Calculated properties

| crystal | symmetry | system | functional | remark | result |
|---|---|---|---|---|---|
| tetragonal Nb2Cr2CN | P4mm, tetragonal | - | optB88-vdW | - | density of electronic states g(E) within roughly 0.2 eV on either side of the Fermi level 0.417 states/eV per atom |
| CaF2-type CoSi2(111) surface | - | 9.3 Å thick film | vdW-DF | - | density of electronic states g(E) within roughly 0.2 eV on either side of the Fermi level 0.676 states/eV per atom |
| cubic CdO(110) surface | Fm-3m, cubic | 6.6 Å thick film | GGA-PBEsol | - | density of electronic states g(E) within roughly 0.2 eV on either side of the Fermi level 0.207 states/eV per atom |
| rock-salt ZrN | Fm-3m | (110) surface, 4.9 Å film | GGA-PBEsol | - | density of electronic states g(E) within roughly 0.2 eV on either side of the Fermi level 0.615 states/eV per atom |
| orthorhombic CoCuGeSi(010) surface | Pmc2_1, orthorhombic | 11.5 Å thick film | GGA-PBEsol | - | density of electronic states g(E) within roughly 0.2 eV on either side of the Fermi level 0.541 states/eV per atom |
| trigonal In2NAs | P3m1, trigonal | - | GGA-PBEsol | - | density of electronic states g(E) within roughly 0.2 eV on either side of the Fermi level 0.193 states/eV per atom; mean magnitude of the group velocity on the Fermi surface 3.851 10⁵ m/s |
| Au2Ag | P-3m1 | - | GGA-PBE | - | density of electronic states g(E) within roughly 0.2 eV on either side of the Fermi level 0.270 states/eV per atom; mean magnitude of the group velocity on the Fermi surface 12.89 10⁵ m/s |
| trigonal NbTiN2(11-20) surface | P3m1, trigonal | 6.4 Å thick film | GGA-PBE | - | density of electronic states g(E) within roughly 0.2 eV on either side of the Fermi level 0.593 states/eV per atom |
| rhombohedral IrCo(11-20) surface | R-3m, rhombohedral | 7.8 Å thick film | LDA | - | density of electronic states g(E) within roughly 0.2 eV on either side of the Fermi level 1.529 states/eV per atom; spin polarisation near the Fermi level -11.69 %; largest local magnetic moment (spin contribution) 1.480 Bohr magnetons |
| cubic PtInGa(110) surface | F-43m, cubic | 10.9 Å thick film | revPBE | - | density of electronic states g(E) within roughly 0.2 eV on either side of the Fermi level 0.439 states/eV per atom |
| tetragonal ZrCuSiAs(100) surface | P4/nmm, tetragonal | 3.7 Å thick film | LDA | - | density of electronic states g(E) within roughly 0.2 eV on either side of the Fermi level 0.578 states/eV per atom |
| orthorhombic NbW3(010) surface | Cmmm, orthorhombic | 9.0 Å thick film | GGA-PBEsol | - | density of electronic states g(E) within roughly 0.2 eV on either side of the Fermi level 0.756 states/eV per atom |
| φ-AgIn2 | I4/mcm | (101) surface, 13.4 Å film | GGA-PBEsol | doubtful | density of electronic states g(E) within roughly 0.2 eV on either side of the Fermi level 0.426 states/eV per atom |
| monoclinic TaSnSe4 | P2/m, monoclinic | nanosheet, 1L nanosheet | LDA | - | density of electronic states g(E) within roughly 0.2 eV on either side of the Fermi level 0.438 states/eV per atom |
| WMo | Cmmm | (100) surface, 9.4 Å film | GGA-PBEsol | - | density of electronic states g(E) within roughly 0.2 eV on either side of the Fermi level 0.978 states/eV per atom |
| monoclinic VWSi4(110) surface | C2/m, monoclinic | 11.7 Å thick film | r²SCAN | - | density of electronic states g(E) within roughly 0.2 eV on either side of the Fermi level 0.450 states/eV per atom |
| orthorhombic Mo2Re(001) surface | Fmmm, orthorhombic | 6.6 Å thick film | GGA-PBE | - | density of electronic states g(E) within roughly 0.2 eV on either side of the Fermi level 1.190 states/eV per atom |
| monoclinic TaMoS4 | Cm, monoclinic | nanosheet, 2-layer | optB88-vdW | - | density of electronic states g(E) within roughly 0.2 eV on either side of the Fermi level 0.436 states/eV per atom |
| RhAsI | P3m1 | sheet, 3 layers | r²SCAN | - | density of electronic states g(E) within roughly 0.2 eV on either side of the Fermi level 0.532 states/eV per atom |
| Si-II | - | - | GGA-PBEsol | - | density of electronic states g(E) within roughly 0.2 eV on either side of the Fermi level 0.353 states/eV per atom; mean magnitude of the group velocity on the Fermi surface 12.63 10⁵ m/s |
| monoclinic TiSnSe4 | P2/m, monoclinic | nanosheet, 4-layer | GGA-PBE | - | density of electronic states g(E) within roughly 0.2 eV on either side of the Fermi level 0.275 states/eV per atom |
| rhombohedral ZrVWC2(11-20) surface | R3m, rhombohedral | 7.7 Å thick film | r²SCAN | - | density of electronic states g(E) within roughly 0.2 eV on either side of the Fermi level 0.568 states/eV per atom |
| rhombohedral Sr2N(11-20) surface | R-3m, rhombohedral | 3.8 Å thick film | GGA-PBEsol | doubtful | density of electronic states g(E) within roughly 0.2 eV on either side of the Fermi level 0.383 states/eV per atom |
| ZnCdO2 | P4/mmm | (110) surface, 4.5 Å film | GGA-PBEsol | - | density of electronic states g(E) within roughly 0.2 eV on either side of the Fermi level 0.065 states/eV per atom |
| Ti6GaAl5 | C2/m | (001) surface, 11.8 Å film | GGA-PBEsol | - | density of electronic states g(E) within roughly 0.2 eV on either side of the Fermi level 0.894 states/eV per atom |
| orthorhombic PdSn(100) surface | Pnma, orthorhombic | 9.3 Å thick film | GGA-PBE | - | density of electronic states g(E) within roughly 0.2 eV on either side of the Fermi level 0.419 states/eV per atom |
| monoclinic MoTe2 | P2_1/m, monoclinic | nanosheet, 1L nanosheet | r2SCAN+rVV10 | - | density of electronic states g(E) within roughly 0.2 eV on either side of the Fermi level 0.175 states/eV per atom |
| hexagonal NbCu(11-20) surface | P6_3/mmc, hexagonal | 8.0 Å thick film | RPBE | - | density of electronic states g(E) within roughly 0.2 eV on either side of the Fermi level 0.741 states/eV per atom |
| monoclinic FePtPd2Ni2(100) surface | C2, monoclinic | 6.5 Å thick film | GGA-PBE | - | density of electronic states g(E) within roughly 0.2 eV on either side of the Fermi level 1.137 states/eV per atom; spin polarisation near the Fermi level -68.41 %; largest local magnetic moment (spin contribution) 3.167 Bohr magnetons |
| LiAg2 | - | film, in (001) orientation,, approximately 14 Å in thickness, {0001}-oriented in the parent hexagonal frame, copper in place of the outermost silver | GGA-PBE | - | density of electronic states g(E) within roughly 0.2 eV on either side of the Fermi level 0.297 states/eV per atom |
| trigonal TiMoN2(10-10) surface | P-3m1, trigonal | 4.9 Å thick film | GGA-PBEsol | - | density of electronic states g(E) within roughly 0.2 eV on either side of the Fermi level 0.558 states/eV per atom |
| Ag | R-3m | (11-20) surface, 5.7 Å film | GGA-PBEsol | - | density of electronic states g(E) within roughly 0.2 eV on either side of the Fermi level 0.368 states/eV per atom |